PBEsol run on Sr2YScAg4Zn4 [#12] finished: density of states within about 0.4 eV of the Fermi level = 0.730 states/eV per atom
PBEsol run on TiMoCo [#44] (remark: without LO-TO splitting) finished: top optical phonon = 282 cm⁻¹
HISS run on Ta2Co9Ni [#123] (remark: doubtful: the cell isn't fully relaxed) finished: net moment = 1.09 μB per atom
PBEsol run on Co2Pt7 [P-31m] finished: bulk modulus = 270 GPa
SCAN run on cubic cesium lead chloride finished: mean electron mass = 0.27 electron masses
r²SCAN run on Cs2Rb2Mg4Sb3As [#107], keeping the Cs2K2Mg4Sb3As lattice finished: computed band gap = 1.48 eV
HSE06+D3 run on helium [#225] finished: computed smallest direct gap = 20.96 eV
GAM run on PbSn4Te5 [C2/m] (remark: doubtful: it includes the strain energy of another functional's geometry) finished: energy of formation = -0.16 eV per atom